DFT results

Compound, Space group, Case, Method, Directionally averaged tensile surface stress [N/m]
Na2Ni(SeO4)2·2H2O, P-1, "(001) surface, ending in O2H over H", r2SCAN+U, 0.5
La5Sb3Br (0001), P63/mcm, terminated by a half-occupied layer of La2Br over La3Sb3, r2SCAN+rVV10, 0.5
AlSiP3 (001), Pnma, terminated by 2 P over P, r²SCAN, 1.0
AlCoSi (001), P21/m, terminated by Al over CoSi, r²SCAN, 1.6
beta-zirconium (100), Im-3m, terminated by Zr over Zr, r²SCAN, 2.2
IrSrO4 (010), C2/c, terminated by SrO2 over Ir, r²SCAN, 0.2
Hf4CuSi4, C2/m, "(001) surface, ending in half a plane of Cu over HfSi", r²SCAN, 0.8
CrO2F2 (chromyl fluoride), P21/c, "(100) surface plane, terminated by F over F and Cr", r2SCAN+rVV10, 0.3